We ran HSE06 on tetragonal (P42/nmc) Hf0.25Zr0.75O2:Gd with Gd at a cation-site fraction of 6.25% and compensating V_O at an O-site fraction of 1.56% (stress-free, one quasi-random Zr23Hf7Gd2O63 cell) (remark: not checked against measurements) and found that its smallest pseudocubic lattice constant is 5.104 Å, its intermediate pseudocubic lattice parameter is 5.107 Å and its largest of the three pseudocubic cell lengths is 5.190 Å. We ran PBE0-D3(BJ) on r2SCAN+rVV10 geometries on the reaction Ge-Se + CH3OH → Ge-OCH3 + H-Se of one molecule with one Ge-Se bond in GeSe in the amorphous state (mean over 3 typical bonds) (remark: barely checked against measurements; a learned potential made the glass; probably about 0.2 eV too low, to judge by coupled cluster on molecules; many such bonds gave no path; at some sites a higher saddle may lie on the way) and found that its barrier height from the molecule's lowest-energy configuration adjacent to the bond is 2.28 eV. We ran HSE06 on a complex of N replacing O and N replacing O (N_O–N_O) in HZO (space group Pc) (an ordered alloy, in its lowest form at each charge) (remark: the supercell may bias an open shell's anisotropy; not checked against measurements) and found that its lowest principal value of the force dipole tensor at defect charge q = +1, Fermi level at the top of the valence band (positive when it dilates the crystal) is 1.9 eV, its middle eigenvalue of the elastic dipole tensor, charge state +1, EF at the valence band maximum (positive for lattice expansion) is 7.7 eV and its largest principal value of the elastic dipole tensor in charge state +1 with the Fermi level at the VBM (positive for lattice expansion) is 14.1 eV. When an O atom (bonded to 3 Ga; 2.71 Å from the defect) at an O vacancy holding one H (charge +1; as H on metal; the missing O was bonded to 1 In and 2 Ga; nearest metals Ga at 1.6 Å, Ga at 2.0 Å, In at 2.5 Å, Ga at 3.3 Å and Ga at 3.6 Å) in amorphous In-Ga oxide (In:Ga = 1:5) is calculated with r2SCAN (remark: not checked against measurements; a learned potential made the glass; without the cell's charged background, about 0.2 eV higher per unit of positive charge; with the core hole its sign may differ), the initial-state contribution to the O 1s binding energy shift from the average over O atoms in the defect-free film is -0.53 eV and the ΔEB(O 1s, initial state) with respect to the same site in the defect-free cell is 0.14 eV. When the second transition state in the aqueous cleavage of the Si-O bond of Si(OH)3-OSi(NH2)3 (a cluster model of silicon oxynitride) by H3PO4 (3 further explicit waters, etchant at 1 mol/L, associative path; at this point: Si-O breaks and 2 H transfers) is calculated with B3LYP-D4/C-PCM, the Si-O bond distance (bond to the leaving group) is 1.953 Å and the absolute value of the imaginary frequency is 502 1/cm. When ZnSe (F-43m) with Li replacing 3.12% of the Zn atoms (6.9×10²⁰ cm⁻³) (periodic array of neutral dopants, at the undoped r2SCAN lattice, no spin-orbit coupling) is calculated with HSE06 on r2SCAN geometries (remark: not checked against measurements), the hole Fermi energy (Ev − EF) with the acceptors replaced by host atoms and their holes compensated by jellium is 0.151 eV. We ran r2SCAN ΔSCF on r2SCAN+rVV10 geometries on a surface O atom (bonded to Zn, and to Sn of the adsorbate; 0.6 Å above the adsorbate-free surface's top heavy atom) beside the adsorbed product of the step O-H* + SnI4 → O-SnI3* + HI on hydroxylated wz-ZnO(0001) (5.6 μ-OH nm⁻²) (coverage 0.92 per nm²) (remark: its lab check passed, but had no case like this; the slab has an unscreened polarization field; the product may have lower forms) and found that its relaxation contribution to the O 1s chemical shift with respect to the substrate peak is -0.24 eV. When an In atom (with a share of the trapped electrons; neighbours O at 2.06, 2.15, 2.18 and 2.27 Å; nearest metal In at 2.82 Å; 2.25 Å from the defect) at an O vacancy holding one H (charge -1; as H on metal; the missing O was bonded to 3 In; nearest metals In at 1.7 Å, In at 2.0 Å, In at 2.3 Å, In at 2.9 Å and Zn at 3.4 Å) in amorphous In-Zn oxide (In:Zn = 5:1) is calculated with r2SCAN (remark: not checked against measurements; a learned potential made the glass; the structure isn't a minimum in HSE06; it may ionize in a larger cell; metals trap two of the electrons, and in HSE06 such forms are almost never as stable as charge +1; without the cell's charged background, about 0.2 eV higher per unit of positive charge; with the core hole its sign may differ), the initial-state contribution to the In 1s binding energy shift from the average over In atoms in the defect-free film is 0.08 eV and the ΔEB(In 1s, initial state) with respect to the same site in the defect-free cell is 0.46 eV. When an In atom (bonded to 5 O and 1 H; to 6 O without the defect; 2.28 Å from the defect) at an O vacancy holding one H (charge +1; as H on metal; the missing O was bonded to 4 In; nearest metals In at 2.2 Å, In at 2.3 Å, In at 2.3 Å, In at 2.6 Å and In at 3.9 Å) in In2O3 in the amorphous state is calculated with r2SCAN (remark: such values missed their lab check, which had only other elements; a learned potential made the glass), the ¹¹⁵In C_Q is -220 MHz and the EFG tensor asymmetry is 0.51. We ran ωB97M-V//r2SCAN+rVV10 on Co(CO)3(NO) adsorbed on the clean m-HfO2(-111) surface (coverage 0.76 per nm², intact) (remark: not checked against measurements) and found that its binding energy to the surface (negative if bound) is -1.50 eV. We ran optB88-vdW//rev-vdW-DF2 on the reaction Al(N(CH3)2)2(acac)* → Al(N(CH3)2)2* + acac* on Al/Cu-terminated η2-CuAl(001) (axes b < c < a) (acac: acetylacetonate) (remark: this method puts whole depositions too far uphill) and found that its reaction energy with each species adsorbed separately is 0.29 eV. When Mn_i in amorphous Si2N2O (charge +2, Fermi level at mid-gap, mean over cells' lowest sites) is calculated with r2SCAN (remark: not checked against measurements; a learned potential made the glass; the guest binds to a flaw of the glass in some cells), the formation energy in the Mn-rich limit (bulk Mn reference) is 1.68 eV and the solution energy relative to an isolated Mn atom is -1.54 eV.